Computed values

Mg2O6ScTa in R3; r²SCAN; energy of formation -3.27 eV/atom
Os4W in P21/m; r²SCAN; energy of formation -0.03 eV/atom
B4Co2V in P42/mmc; r²SCAN; energy of formation -0.51 eV/atom
BeF4Ge in P-1; r²SCAN+rVV10; energy of formation -2.83 eV/atom